Simulation summary

* clean W(110), surface W atom (bonded to 10 W, and to F of the adsorbate; 0.1 Å above the adsorbate-free surface's top heavy atom; one of 3 alike) beside intact adsorbed HfF4, surface coverage 0.88 nm⁻²: r2SCAN ΔSCF on r2SCAN+rVV10 geometries (remark: its lab check passed, but had no case like this) binding energy of the W 4f7/2 photoemission line (zero at the Fermi level, calibrated using one measured line) 31.51 eV, W 4f7/2 core-level shift with respect to the substrate line 0.12 eV, W 4f7/2 initial-state shift vs. the substrate line 0.29 eV, final-state (screening) contribution to the W 4f7/2 binding energy shift from the substrate line -0.17 eV